First-principles data

HSE gives ScPtNiZn (F222) a near-Fermi-level density of states (DOS, window half-width ≈ 0.4 eV) of 0.311 states/eV per atom.